At the PBEsol level, Si at the Bi position (SiBi) (next to 8 Bi and 4 Ca) in CaLaBi₆ (space group P4/mmm) (1 in 24) shows a DOS near EF (about ±0.4 eV) of 0.567 states/eV per atom.

According to HSE06, the (101) surface of Ca5Zn4Ga (space group P4/mmm) (10.6 Å film) has a work function Φ of 3.0 eV.